DFT results

At the DFT (PBEsol) level, the Σ29 (423)[11-2] symmetric tilt grain boundary in bcc Mo (remark: not checked against measurements) shows a work of separation of 4.80 J/m².

According to RPBE, the symmetric Σ11 coincidence site lattice boundary with boundary plane (332) and tilt axis [1-10] in face-centred cubic rhodium (remark: not checked against measurements) has a work of separation of 2.90 J/m².